First-principles data

- CoRu3WSi5 (space group P4mm): r²SCAN+rVV10 ΔE_f -0.40 eV/atom
- Cd6BeSe7 (space group R3): r2SCAN ΔE_f -0.76 eV/atom
- CuSr2O2ClBr (space group I4mm): AM05 ΔE_f -2.14 eV/atom
- Pb3ZnPt4Ce2 (space group P-4m2): LDA (remark: doubtful: it includes the strain energy of another functional's geometry) ΔE_f -0.40 eV/atom
- URbO3Cl (space group P21/m): HSE06 (remark: doubtful: it includes the strain energy of another functional's geometry) ΔE_f -2.91 eV/atom
- Sb6AlN3As4 (space group R3m): PBEsol ΔE_f 0.25 eV/atom
- Al3Co3MoW (space group Pmm2): LDA (remark: doubtful: it includes the strain energy of another functional's geometry) ΔE_f -0.08 eV/atom
- AlMn2TaB4 (space group Pmmm): MACE-MPA-0 (machine-learned potential) ΔE_f -0.53 eV/atom
- RuTlCsH6 (space group F-43m): PBEsol ΔE_f 0.23 eV/atom
- ZrPoTe (space group P63mc): TM (remark: doubtful: it includes the strain energy of another functional's geometry) ΔE_f -0.79 eV/atom
- HfHg3Se2Br6 (space group P21/c): r2SCAN (remark: doubtful: it includes the strain energy of another functional's geometry) ΔE_f -1.03 eV/atom
- Fe2CrS4 (space group Cm): PBEsol ΔE_f -0.64 eV/atom
- Zn4AgCu3Hf4Mg4 (space group P-43m): PET-MAD-S 1.6 (machine-learned potential) ΔE_f -0.16 eV/atom
- PdAu5Ag4 (space group Cmmm): r²SCAN+rVV10 ΔE_f -0.08 eV/atom
- PbMg3SrN4 (space group P1), P1 atomic arrangement with 46% mixed pairs: PET-MAD-S 1.6+D3(BJ) (machine-learned potential) ΔE_f -0.60 eV/atom
- TaO2 (space group P-3m1): LDA ΔE_f -2.67 eV/atom